When one Au atom on free-standing monolayer 1H-MoS2 with Nb in place of one Mo (where it lands) is calculated with r²SCAN+rVV10, the atoms-in-molecules (AIM) charge on Au is 0.21 e, the m_Hirshfeld(Au) is 0.00 Bohr magnetons, the spin moment of the whole cell (N↑ − N↓) is 0 Bohr magnetons and the r_min(Au–S) is 2.23 Å.